According to HSE06 hybrid DFT, the Fe–C complex (Fe_Ga–C_O) in monoclinic gallium sesquioxide (charge +1, spin 2, on the Ga site with 6 O at a mean 2.00 Å and the O site with 3 Ga at a mean 1.87 Å, about Cs symmetry, nucleus: Ga with 4 O at 1.83 to 1.86 Å, 3.35 Å from the atom with the most spin, mean of 2 alike) (remark: may be spin-contaminated) has a quadrupole coupling eQVzz/h of ⁶⁹Ga of 16.9 MHz, a field-gradient asymmetry η of 0.43, a net spin on the atom (in its Voronoi cell) of 0.006 electrons, a net s spin on the atom (in its PAW sphere) of 0.002 electrons, a net p spin on the atom (in its PAW sphere) of 0.003 electrons and a net d spin on the atom (in its PAW sphere) of 0.002 electrons.
According to PBEsol on HSE06 geometries, the Mg–Al complex (Mg_Ga–Al_Ga) in wurtzite gallium mononitride [No. 186] (charge 0, spin 1/2, about C1 symmetry, nucleus: Ga with 4 N at 1.90 to 1.96 Å, 1.9 Å from the atom with the most spin) (remark: may not be the lowest state of this charge; not fully relaxed; the cell is far too small for this state; not a gapped ground state in this method) has a quadrupole coupling eQVzz/h of ⁶⁹Ga of -12.1 MHz and a net spin on the atom (in its Voronoi cell) of 0.000 electrons.